Calculated properties

| Formula | Case | Functional | Remark | Result |
|---|---|---|---|---|
| Mo(cyclo[C(CHCH3)CHCHCHCHCH])(PhEt) adsorbed on Mo(321) | PhEt: ethylbenzene | rev-vdW-DF2 | close to its periodic image, so may depend on the cell's size | shortest bond from adsorbate Mo to surface Mo 2.52 Å; smallest bond length between C of the adsorbate and Mo of the surface 2.21 Å; max. C-C bond length (adsorbate) 1.52 Å; carbon–hydrogen bond length in the adsorbate 1.14 Å; largest Mo-C bond length inside the adsorbate 2.65 Å; molybdenum–hydrogen bond length in the adsorbate 2.09 Å |
| MoO2(NH3)Br2 adsorbed on Mo/N-terminated β-Mo2N(001) | - | rev-vdW-DF2 | - | shortest bond from adsorbate Mo to surface Mo 2.72 Å; smallest bond length between Br of the adsorbate and Mo of the surface 2.62 Å; smallest bond length between O of the adsorbate and Mo of the surface 1.97 Å; molybdenum–bromine bond length in the adsorbate 2.71 Å; molybdenum–nitrogen bond length in the adsorbate 2.29 Å; nitrogen–hydrogen bond length in the adsorbate 1.02 Å |